B3LYP-D4/C-PCM with 12 explicit outer waters gives [Ta(C4H4O6)(OH)3(H2O)] in water (octahedral, singlet, ligand bound by 1 alcohol O and 1 carboxyl O, protonated at alcohol O and carboxyl O; ligand, in any protonation state: L-tartrate) a mean bond length from Ta to the ligand's alcohol O of 1.966 Å, a mean bond length from Ta to the ligand's carboxyl O of 2.170 Å, a mean bond length from Ta to hydroxide of 1.917 Å, a mean bond length from Ta to water of 2.280 Å, a number of hydrogen bonds donated to the outer waters of 5 and a number of hydrogen bonds accepted from the outer waters of 7.